{"formula": "O vacancy defect near the interface of an amorphous SiO2 film with a β-Ga2O3(-201) substrate", "case": "site 1.7 Å inside β-Ga2O3, measured from interface 2, coordinated by 3 Ga", "xc": "HISS", "remark": "one site in one model; a metastable level in HSE06; includes a wider rearrangement of the stack; the same calculation in HSE06 missed its lab check", "E(+1/0) − E_V(β-Ga2O3) [eV]": 3.66}
{"formula": "N on O's site near the interface of amorphous Al2O3 on β-Ga2O3(-201)", "case": "3.3 Å from interface 1 on the β-Ga2O3 side", "xc": "HISS", "remark": "one site in one model; a metastable level in HSE06; includes a wider rearrangement of the stack; an unsure charge correction; the same calculation in HSE06 missed its lab check", "E(+5/+4) − E_V(β-Ga2O3) [eV]": 1.65}